## cyclo-C(CH₂CH₃)CH₂CH₂CH₂CH adsorption structure on RuAl(110) with Al/Ru surface termination
detailed balance with unit sticking on rev-vdW-DF2 results
remark: this method missed its lab check on binding energies
log10 of the desorption rate constant in s⁻¹ (200 °C): 3.0
log10 of the desorption rate constant in s⁻¹ (300 °C): 5.7
log10 of the desorption rate constant in s⁻¹ (400 °C): 7.5